formula, space group, case, theory, remark, result
TaCo2Al5, I4/mmm, at 3 GPa, DFT-HSE06, -, density of electronic states g(E) within roughly 0.2 eV on either side of the Fermi level 0.099 states/eV per atom
ordered Hf2In0.5Al0.5, Cmmm, -, DFT-HSE06, -, density of electronic states g(E) within roughly 0.2 eV on either side of the Fermi level 0.302 states/eV per atom
elemental manganese (Mn), P6_3/mmc, at 10 GPa, DFT-r2SCAN, -, density of electronic states g(E) within roughly 0.2 eV on either side of the Fermi level 1.194 states/eV per atom
anti-CdI2-type dititanium monoxide, -, +0.5% uniaxial strain along [0001], revTPSS, -, density of electronic states g(E) within roughly 0.2 eV on either side of the Fermi level 0.356 states/eV per atom; Fermi velocity averaged over the Fermi surface 3.949 10⁵ m/s
CrMo3C2N2, P3m1, -, DFT-HSE06, -, density of electronic states g(E) within roughly 0.2 eV on either side of the Fermi level 0.295 states/eV per atom; VRH shear modulus G 279.0 GPa; Hill-averaged Young's modulus 676.2 GPa; elastic tensor component C11 694.6 GPa; elastic tensor component C12 188.7 GPa; elastic tensor component C13 223.4 GPa
Mg5Y, P4/mmm, -, DFT-PBEsol, -, density of electronic states g(E) within roughly 0.2 eV on either side of the Fermi level 0.566 states/eV per atom; energy per atom referenced to the Cmmm structure 9.39 meV atom⁻¹
LaAuCdAs2, P3m1, -, rSCAN, -, density of electronic states g(E) within roughly 0.2 eV on either side of the Fermi level 0.024 states/eV per atom
PaAsSe, P4/nmm, -, mBEEF, -, density of electronic states g(E) within roughly 0.2 eV on either side of the Fermi level 1.125 states/eV per atom; largest local magnetic moment (spin contribution) 1.111 μ_B
In3GaAs4, I4/mmm, -, vdW-DF-C09, -, density of electronic states g(E) within roughly 0.2 eV on either side of the Fermi level 0.558 states/eV per atom
Ta8Pb, I4/mmm, -, AM05, -, density of electronic states g(E) within roughly 0.2 eV on either side of the Fermi level 1.028 states/eV per atom
LaAu2Li2, I4/mmm, +0.8% biaxial strain in the (001) plane, HISS+SOC, -, density of electronic states g(E) within roughly 0.2 eV on either side of the Fermi level 0.406 states/eV per atom
LaNiAs2, P4/nmm, -, DFT-r2SCAN, -, density of electronic states g(E) within roughly 0.2 eV on either side of the Fermi level 0.723 states/eV per atom
NiAuIn, Imma, -, MS-B86bl, -, density of electronic states g(E) within roughly 0.2 eV on either side of the Fermi level 0.465 states/eV per atom
L12 VCo3, -, -, SCAN, -, density of electronic states g(E) within roughly 0.2 eV on either side of the Fermi level 0.582 states/eV per atom; Fermi velocity averaged over the Fermi surface 3.224 10⁵ m/s
chromium diboride (CrB2), R-3m, +1.2% biaxial strain in the (10-10) plane, optB88-vdW, -, density of electronic states g(E) within roughly 0.2 eV on either side of the Fermi level 0.430 states/eV per atom
Zr4SiN5, R-3m, -, DFT-r2SCAN, -, density of electronic states g(E) within roughly 0.2 eV on either side of the Fermi level 0.341 states/eV per atom
AuPd2In2, I4mm, on the lattice of AuCu2In2, rMS-RPBEl, -, density of electronic states g(E) within roughly 0.2 eV on either side of the Fermi level 0.417 states/eV per atom
MgHf3N4, I4/mmm, -, r²SCAN+rVV10, -, density of electronic states g(E) within roughly 0.2 eV on either side of the Fermi level 0.192 states/eV per atom
Ba2Pt4CuGe3, P-4m2, on the lattice of Ba2Au4CuGe3, DFT (LDA), -, density of electronic states g(E) within roughly 0.2 eV on either side of the Fermi level 0.559 states/eV per atom
ZrMnGe, P-62m, -, DFT-PBEsol, -, density of electronic states g(E) within roughly 0.2 eV on either side of the Fermi level 0.697 states/eV per atom; spin polarization near EF 17.07 %; largest local magnetic moment (spin contribution) 2.622 μ_B
HfV3In2C2, P3m1, -, GAM, -, density of electronic states g(E) within roughly 0.2 eV on either side of the Fermi level 0.699 states/eV per atom
PdNiCu3, C2/c, -, HSE12, -, density of electronic states g(E) within roughly 0.2 eV on either side of the Fermi level 0.283 states/eV per atom
Cu3Ag, I4/mmm, -, DFT-PBEsol, -, density of electronic states g(E) within roughly 0.2 eV on either side of the Fermi level 0.291 states/eV per atom; Fermi velocity averaged over the Fermi surface 10.83 10⁵ m/s
Hf2MgC, Cmcm, -, DFT-r2SCAN, -, density of electronic states g(E) within roughly 0.2 eV on either side of the Fermi level 0.450 states/eV per atom
HfTa4CN4, R3m, -, DFT-r2SCAN, -, density of electronic states g(E) within roughly 0.2 eV on either side of the Fermi level 0.329 states/eV per atom
Y4ZrN5, I4/m, -, DFT-r2SCAN, -, density of electronic states g(E) within roughly 0.2 eV on either side of the Fermi level 0.144 states/eV per atom; VRH shear modulus G 140.0 GPa; Hill-averaged Young's modulus 335.9 GPa; elastic tensor component C11 376.4 GPa; elastic tensor component C12 93.95 GPa; elastic tensor component C13 90.28 GPa
Lu6PdIn2, P-62m, -, DFT-PBEsol, -, density of electronic states g(E) within roughly 0.2 eV on either side of the Fermi level 1.244 states/eV per atom
Au6InSb, Pmm2, -1.5% uniaxial strain along [100], DFT-HSE06, "doubtful: the k-mesh, or the interpolation on it, may be too coarse", density of electronic states g(E) within roughly 0.2 eV on either side of the Fermi level 0.259 states/eV per atom
WSnS3Se, Pm, -, EV93, -, density of electronic states g(E) within roughly 0.2 eV on either side of the Fermi level 0.249 states/eV per atom
wolfram (W), -, -, DFT-PBEsol, -, density of electronic states g(E) within roughly 0.2 eV on either side of the Fermi level 0.471 states/eV per atom; Fermi velocity averaged over the Fermi surface 8.246 10⁵ m/s
Lu2InSi2, Immm, -, AM05, -, density of electronic states g(E) within roughly 0.2 eV on either side of the Fermi level 0.433 states/eV per atom
CoCu, Pm-3m, -, DFT-r2SCAN, -, density of electronic states g(E) within roughly 0.2 eV on either side of the Fermi level 0.860 states/eV per atom; Fermi velocity averaged over the Fermi surface 3.771 10⁵ m/s; spin polarization near EF -65.42 %; largest local magnetic moment (spin contribution) 1.833 μ_B